crystal  symmetry  case  theory  remark  ΔE_sub [eV]
trigonal Sn₃Si₃CGe₅  P3m1, trigonal  P_Ge (site 3 of 5), 1 of 15 replaced  PBEsol  -  0.52
In  I4/mmm  Mg substituting for In, 1 in 27  PBEsol  -  -0.17
trigonal SnGeSi  P3̄m1, trigonal  Ga_Si, 1 of 8 replaced  PET-OMAD-S (machine-learned potential)  -  -0.21
rhombohedral Zn₅In intermetallic  R32, rhombohedral  Ga_Zn (9-fold site), 1 of 20 replaced  MACE-MPA-0 (machine-learned potential)  -  0.08
CdBeSeTe  P3m1  Sb substituting for Te, 1 in 9  PBE  -  1.71
orthorhombic zirconium titanium silicide (ZrTi₃Si₄)  Cmc2₁, orthorhombic  Al_Si (site 3 of 3), 1 of 16 replaced  AM05  doubtful: it includes the strain energy of another functional's geometry  1.11
orthorhombic yttrium scandium nitride (YSc₂N₃)  Cmcm, orthorhombic  O_N (next to 5 Sc and 1 Y), 1 of 12 replaced  PBEsol  doubtful: it includes the strain energy of another functional's geometry  -3.17
trigonal AlBaSiH  P3m1, trigonal  Ti_Al, ε_biaxial = +0.5%, strain plane (0001) in the ordered-cell basis, doping level 1/9  PBE+rVV10L  doubtful: it includes the strain energy of another functional's geometry  1.09
triclinic ZrSSe  P1, triclinic  Al_Zr (next to 3 S and 3 Se), 1 of 12 replaced  LDA  doubtful: it includes the strain energy of another functional's geometry  2.77
rhombohedral indium fluoride (InF₃)  R3̄c, rhombohedral  Ga_In, 1 of 8 replaced  PBE  -  -0.19
tetragonal potassium aluminum telluride (KAlTe₂)  I4/mcm, tetragonal  Si_Al, -2% (001) epitaxial strain, dopant fraction 1/8  PBEsol  -  1.81
θ-Al₂O₃  C2/m, monoclinic  Zr_Al (4-fold site), 1 of 12 replaced  PBEsol  doubtful: it includes the strain energy of another functional's geometry  2.10
trigonal calcium zinc arsenide (CaZn₂As₂)  P3̄m1, trigonal  Al_Zn, 1 of 12 replaced  PBE  -  0.34
tetragonal SrLi₄Se₂Br₂  P4/mmm, tetragonal  Te_Se, 1 of 8 replaced  PBEsol  -  0.85
orthorhombic ZrSc₂As₂Se₂  Pmmm, orthorhombic  P_Se (next to 2 Sc and 2 Zr), 1 of 8 replaced  LDA  -  1.16
rhombohedral zinc gallium aluminum oxide (Zn₂GaAl₃O₈)  R3̄m, rhombohedral  F_O (next to 2 Al, 1 Ga and 1 Zn), 1 of 16 replaced  PBE  doubtful: it includes the strain energy of another functional's geometry  1.67